Compound, Space group, System, Theory, Remark, Result
Y3PdCu2(110), P4/mmm, 9.7 Å film, SCAN+rVV10, -, average DOS within approximately ±0.2 eV of the Fermi level 0.807 states/eV per atom
CaMgSb, I4/mmm, "Hf_Ca, 1 in 18", HSE12s, -, average DOS within approximately ±0.4 eV of the Fermi level 0.187 states/eV per atom
Ti2TaGe2(100), P4/mbm, 6.8 Å film, GGA-PBEsol, -, average DOS within approximately ±0.2 eV of the Fermi level 1.045 states/eV per atom
In2Al3P4Sb, Cm, "neutral Al-on-P antisite (next to 1 Al and 3 In), 30-atom cell, from the pure elements", HSE06, doubtful: it includes the strain energy of another functional's geometry, formation energy 3.53 eV
ZnRhF6, R-3, "Sb_Rh, 1 in 4", r²SCAN+rVV10, -, net spin magnetic moment per cell 2 μB; maximum spin magnetic moment on a single atom 0.423 μB
La5CSe4, I4, "neutral H_i, 40-atom cell", r²SCAN, -, largest host-atom relaxation distance 0.126 Å
Sc3In2AlN6, P2/m, -, LDA, -, calculated largest eigenvalue gap in the neighborhood of the Fermi level 0.856 eV; calculated occupied-unoccupied gap 0.856 eV
Y3RhAl3Sn2, P31m, "neutral Y interstitial, 27-atom cell, from the pure elements", HSE06, doubtful: it includes the strain energy of another functional's geometry, formation energy 3.47 eV